Simulation summary

| formula | space group | method | remark | energy of mixing ΔE_mix (reference states: BiSCl and BiSeCl, both in space group Pnma) [meV per atom] |
|---|---|---|---|---|
| Bi2SeSCl2 | Pmc21 | DFT (LDA) | doubtful: it includes the strain energy of another functional's geometry | 5.915 |